r2SCAN ΔSCF on r2SCAN+rVV10 geometries predicts that an F atom (bonded to Al; one of 3 alike) of intact adsorbed AlF3 on hydroxylated α-Al2O3(0001) surface with 15.3 bridging OH groups per nm² (surface concentration Γ = 0.73 nm⁻²) (remark: not checked against measurements) has a F 1s core-level shift (CLS) from the line of F bound to Al in gas-phase AlF3 of -3.13 eV, an initial-state contribution to the F 1s core-level shift relative to F bonded to Al in gas-phase AlF3 of -1.86 eV and a final-state effect on the F 1s core-electron binding energy shift from F bonded to Al in gaseous AlF3 of -1.27 eV. r2SCAN-D4/SMD//B3LYP-D4 gives Si-Si cleavage by aqueous HF/HCl in silicon modeled as the Si(OH)3-SiH3 cluster (reactants plus 3 explicit H2O, preformed etchant complex conc. 1 M, associative mechanism) (remark: this method missed its lab check) a G_rel of the reactant complex (RC) at 25 °C, with the infinitely separated reactants set to zero of 12.4 kJ mol⁻¹, a relative Gibbs energy of TS1 (Si-F bond forming and H transfer, 25 °C, separated reactants taken as zero) of 59.7 kJ mol⁻¹, a Gibbs free energy change for forming the intermediate adduct from the separated reactants at 25 °C of 39.3 kJ mol⁻¹, a free energy of the second transition state (Si–Si bond breaking, 2 hydrogen transfers) with respect to the isolated reactants at 25 °C of 92.6 kJ mol⁻¹ and a G_rel of the product complex (25 °C, reference: infinitely separated reactants) of -111.9 kJ mol⁻¹. LDA gives wurtzite Al0.75Sc0.25N with 16.7% Y on the cation sublattice (ε = +3% (biaxial), (0001) film, Al28Sc12Y8N48 SQS supercell, collective wurtzite-to-wurtzite inversion via the layered-hexagonal geometry) (remark: the same calculation in r2SCAN+rVV10 missed its lab check; real films switch at far lower fields) a homogeneous-switching coercive field from the path's steepest slope, forward of 8.3 MV/cm and an E_c,int from the path's maximum slope, backward direction of 8.2 MV/cm. r2SCAN+rVV10 predicts that adsorbed Mo(CO)6 on β-Si3N4(0001) with surface densities of 6.0 nm⁻² OH and 6.0 nm⁻² NH (molecular adsorbate, areal density 0.67 nm⁻²) (remark: not checked against measurements; the surface is metastable, as it has a lower form) has an energy of adsorption, negative when adsorption is favorable of -0.65 eV.